Computed values

crystal & symmetry & system & theory & remark & result \\
\hline
In$_2$Ga$_2$S$_3$Te & P3m1 & neutral point defect Ga$_{\mathrm{Te}}$, 32-atom cell & DFT-LDA & doubtful: the moment doesn't fit the electron count, so bands are partly filled on this k-mesh & net spin moment of the cell 0.521 μB; largest spin moment on one atom 0.076 μB \\
strontium cobalt tungstate & P2$_1$/c & neutral point defect V$_{\mathrm{Co}}$, 40-atom cell & HSE & doubtful: the result may owe much to the strain of another method's geometry & net spin moment of the cell 7 μB; largest spin moment on one atom 2.987 μB \\
AgCrTiS$_4$ & I2$_1$2$_1$2$_1$ & point defect Ta$_{\mathrm{Ti}}$, 1 in 4 & r²SCAN & doubtful: the moment doesn't fit the electron count, so bands are partly filled on this k-mesh & net spin moment of the cell 11.31 μB; largest spin moment on one atom 2.887 μB \\
Sr$_2$CoCuP$_2$ & P$\bar{6}$m2 & neutral point defect V$_{\mathrm{P}}$ (next to 3 Cu), 24-atom cell & GGA-PBEsol & doubtful & net spin moment of the cell 3.084 μB \\
Y$_2$Ni$_2$O$_7$ & Fd$\bar{3}$m & point defect P$_{\mathrm{O}}$ (next to 2 Ni), 1 in 28 & GGA-PBEsol & doubtful: the moment doesn't fit the electron count, so bands are partly filled on this k-mesh & net spin moment of the cell 4.889 μB; largest spin moment on one atom 0.653 μB \\
2H-copper aluminum oxide & - & point defect Ti$_{\mathrm{Al}}$, 1 in 18 & r²SCAN+rVV10 & - & net spin moment of the cell 1 μB; largest spin moment on one atom 0.725 μB \\
2H-silicon carbide & P6$_3$mc & vanadium-on-silicon substitution, 1 in 18 & r²SCAN & - & net spin moment of the cell 0.999 μB; largest spin moment on one atom 0.984 μB \\
PdSnS$_4$ & C2/m & point defect Br$_{\mathrm{S}}$ (next to 1 Pd and 2 Sn), 1 in 36 & optB88-vdW & - & net spin moment of the cell 1 μB; largest spin moment on one atom 0.319 μB \\
hexagonal gadolinium oxide & - & point defect Ru$_{\mathrm{Gd}}$, 1 in 12 & r²SCAN & - & net spin moment of the cell 78 μB; largest spin moment on one atom 6.757 μB \\
tetragonal perovskite strontium hafnate & - & point defect Ti$_{\mathrm{Sr}}$, 1 in 8 & r²SCAN+SOC & - & net spin moment of the cell 2 μB; largest spin moment on one atom 1.650 μB; largest orbital moment on one atom, in size 0.035 μB \\
MnPdO$_4$ & - & point defect N$_{\mathrm{O}}$ (next to 2 Mn and 1 Pd) in a sheet, 1 in 24 & r²SCAN+rVV10 & not the ground state; doubtful & net spin moment of the cell 17 μB; largest spin moment on one atom 2.717 μB \\
AlBN$_2$ & P3m1 & point defect Si$_{\mathrm{B}}$, 1 in 9 & r²SCAN & - & net spin moment of the cell 0.999 μB; largest spin moment on one atom 0.095 μB \\
Zn2Si2P3As & C2 & Ge substituting for As, 1 in 4 & mBJ & doubtful & net spin moment of the cell 0.112 μB; largest spin moment on one atom 0.035 μB \\
cesium hydride & P$\bar{6}$m2 & point defect Ba$_{\mathrm{Cs}}$, 1 in 18 & GGA-PBEsol & doubtful: the moment doesn't fit the electron count, so bands are partly filled on this k-mesh & net spin moment of the cell 0.501 μB; largest spin moment on one atom 0.016 μB \\
α-vanadium pentoxide & Pmmn & point defect Mn$_{\mathrm{V}}$, 6.25% Mn & r²SCAN+rVV10 & - & net spin moment of the cell 2 μB; largest spin moment on one atom 1.646 μB \\
BaSr$_2$ZnF$_8$ & P2/m & neutral point defect V$_{\mathrm{F}}$ (4-fold site), 36-atom cell & AM05 & doubtful & net spin moment of the cell 0.000 μB; largest spin moment on one atom 0.000 μB \\
MgZn$_2$S$_2$Se & Cm & neutral point defect V$_{\mathrm{Mg}}$, 36-atom cell & GGA-PBEsol & doubtful: the moment doesn't fit the electron count, so bands are partly filled on this k-mesh & net spin moment of the cell 1.298 μB; largest spin moment on one atom 0.204 μB \\
GaAl5N6 & P3m1 & C substituting for N (site 5 of 6), 16.7% C & DFT-LDA & doubtful & net spin moment of the cell 0.202 μB; largest spin moment on one atom 0.137 μB \\
In3GaAs4 & P3m1 & Ge substituting for Ga, 1 in 4 & HSE & doubtful & net spin moment of the cell 0.000 μB; largest spin moment on one atom 0.000 μB \\
IGZO & R3m & point defect Ir$_{\mathrm{Ga}}$, 1 in 4 & r²SCAN & - & net spin moment of the cell 2 μB \\
La$_3$SeO$_3$ & R$\bar{3}$ & neutral point defect La$_{\mathrm{i}}$, 28-atom cell & r²SCAN & doubtful: the moment doesn't fit the electron count, so bands are partly filled on this k-mesh & net spin moment of the cell 0.875 μB; largest spin moment on one atom 0.128 μB \\
MgMoF$_5$ & C2/c & point defect Sc$_{\mathrm{Mg}}$, 1 in 4 & B3LYP & not the ground state & net spin moment of the cell 11 μB; largest spin moment on one atom 1.851 μB \\
PbClBr & Pnma & In substituting for Pb, 1 in 8 & GGA-PBEsol & - & net spin moment of the cell 1 μB; largest spin moment on one atom 0.353 μB \\
Mg$_2$InAl$_3$O$_8$ & C2/m & neutral point defect V$_{\mathrm{Mg}}$, 28-atom cell & SCAN & - & net spin moment of the cell 2 μB; largest spin moment on one atom 0.478 μB \\
Ga2Al3N5 & Imm2 & Cd substituting for Ga, 1 in 10 & r²SCAN & - & net spin moment of the cell 1 μB; largest spin moment on one atom 0.276 μB \\
Ga$_7$P$_4$Sb$_3$ & Cm & neutral point defect V$_{\mathrm{Sb}}$ (site 2 of 3), 42-atom cell & r²SCAN+rVV10 & doubtful: the moment doesn't fit the electron count, so bands are partly filled on this k-mesh & net spin moment of the cell 0.852 μB; largest spin moment on one atom 0.095 μB \\
ZnAl2O4 spinel & Fd-3m & Re substituting for Zn, 1 in 8 & GGA-PBEsol & doubtful: a missing or small moment may come from starting with too little spin, or none & net spin moment of the cell 0.924 μB; largest spin moment on one atom 0.609 μB \\
YWN$_3$ & Pm & point defect C$_{\mathrm{N}}$ (site 2 of 3), 1 in 21 & GGA-PBEsol & - & net spin moment of the cell 1 μB; largest spin moment on one atom 0.306 μB \\
fergusonite gadolinium tantalate & C2/c & point defect F$_{\mathrm{O}}$ (4-fold site), 12.5% F & GGA-PBEsol & - & net spin moment of the cell 13 μB; largest spin moment on one atom 6.752 μB \\
LiNbO3-type zinc metastannate & - & point defect Ir$_{\mathrm{Sn}}$, 1 in 8 & r²SCAN+rVV10 & - & net spin moment of the cell 1 μB; largest spin moment on one atom 0.575 μB \\
tristrontium dibismuthide & R$\bar{3}$c & point defect Sn$_{\mathrm{Bi}}$, 1 in 12 & vdW-DF2 & - & net spin moment of the cell 1 μB; largest spin moment on one atom 0.215 μB \\
K$_3$PtH$_5$ & P4/mbm & point defect Au$_{\mathrm{Pt}}$, 1 in 4 & SCAN & - & net spin moment of the cell 1 μB; largest spin moment on one atom 0.080 μB \\